DFT results

According to r²SCAN, niobium hemicarbide (Nb₂C) (space group Pbcn) has an average DOS within approximately ±0.4 eV of the Fermi level of 0.478 states/eV per atom.
According to r2SCAN+SOC, the (001) surface of Sr2Pd (space group Pnma) (19.3 Å film) has an average DOS within approximately ±0.4 eV of the Fermi level of 0.540 states/eV per atom.
According to BLYP, NiPS (space group Pca21) has an average DOS within approximately ±0.4 eV of the Fermi level of 0.572 states/eV per atom.
At the HSE06 level, neutral C at an interstitial site in PtAg₁₅ (space group P-6m2) (supercell size: 32 atoms) shows an average DOS within approximately ±0.4 eV of the Fermi level of 0.227 states/eV per atom.
According to PBEsol, a neutral Hf-site vacancy in HfRh₂Ga (space group I4/mmm) (supercell size: 32 atoms) has an average DOS within approximately ±0.4 eV of the Fermi level of 0.361 states/eV per atom.
At the TM level, a substitutional N impurity at the B site in AlB2-type titanium diboride (site fraction 1/16) shows an average DOS within approximately ±0.4 eV of the Fermi level of 0.252 states/eV per atom.
According to PBEsol, neutral antisite Mg on the Pd sublattice in Mg₅Pd (space group P4/mmm) (supercell size: 24 atoms) has an average DOS within approximately ±0.4 eV of the Fermi level of 0.395 states/eV per atom.
At the HISS level, Ti3Pt2Zn (space group Pmma) shows an average DOS within approximately ±0.4 eV of the Fermi level of 0.350 states/eV per atom and a near-EF spin polarization of 9.86 %.
According to AM05, Cl substituting for C in YRu2Zn2C (space group P4/mmm) (1 in 4) has an average DOS within approximately ±0.4 eV of the Fermi level of 0.451 states/eV per atom.
At the HSE12 level, Sc substituting for Ta in TiTaMo2 (space group P4/mmm) (1 in 8) shows an average DOS within approximately ±0.4 eV of the Fermi level of 1.007 states/eV per atom.
According to HSE06, Ba3InSb2O9 (space group P-3m1) has an average DOS within approximately ±0.4 eV of the Fermi level of 0.049 states/eV per atom.
According to HSE06, a substitutional Pb impurity at the Ag site (4-fold site) in YAg₆Al₄ (space group P-6m2) (site fraction 1/18) has an average DOS within approximately ±0.4 eV of the Fermi level of 0.236 states/eV per atom.